DFT results

DFT (r2SCAN) gives a Va_{Ge}^{×} center in CuGeAsTe (space group R3m) (28-atom simulation cell) an electronic density of states near the Fermi level (within about 0.4 eV) of 0.352 states/eV per atom.
DFT (r2SCAN) predicts that a Co_{Ti} center in rock-salt titanium carbide (site fraction 1/16) has an electronic density of states near the Fermi level (within about 0.4 eV) of 0.222 states/eV per atom.
r2SCAN+rVV10 predicts that a Be_{Ni} center in B20 nickel monosilicide (space group P213) (site fraction 1/16) has an electronic density of states near the Fermi level (within about 0.4 eV) of 0.362 states/eV per atom.
DFT (r2SCAN) gives a Cu_{Fe} center (next to 3 Fe and 5 Si) in diiron silicide (space group P-3m1) (site fraction 1/24) (remark: doubtful) an electronic density of states near the Fermi level (within about 0.4 eV) of 0.465 states/eV per atom, a spin polarization ratio near the Fermi energy of 23.85 %, a total spin magnetic moment of the cell of 24.3 μB and a largest local spin magnetic moment μ_spin of 2.795 μB.